Computed values

Formula, Symmetry, Method, Remark, Enthalpy of mixing ΔH_mix from the Immm end members Pd3Cd4 and Ni3Cd4 [meV atom⁻¹]
NiPd2Cd4, I4/mmm, SOGGA, doubtful: the cell and its end members may not have kept one structure, 8.310